First-principles data

| crystal | space group | system | theory | remark | log10 of the equilibrium concentration of dissolved O in atoms per host atom at 100 °C | log10 of the equilibrium concentration of dissolved O in atoms per host atom at 400 °C | log10 of the equilibrium concentration of dissolved O in atoms per host atom at 800 °C |
|---|---|---|---|---|---|---|---|
| hexagonal molybdenum phosphide | #187 | Oᵢ, p(H₂O) = p(H₂) = 1 bar, assuming no compound formation | PBEsol on rescaled r2SCAN geometries | not checked against measurements | -40.0 | -23.3 | -15.4 |
| hexagonal tantalum diboride | #191 | Oᵢ, at 1 bar O₂, assuming no compound formation | RPBE on rescaled r2SCAN geometries | not checked against measurements; the real crystal is probably full of vacancies, unlike this ideal one | -31.0 | -19.3 | -13.9 |
| hexagonal AlNTi₂ | #194 | Oᵢ, at 1 bar O₂, assuming no compound formation | PBEsol on rescaled r2SCAN geometries | not checked against measurements; beyond the dilute limit, so only a formal value | 43.2 | 21.6 | 11.6 |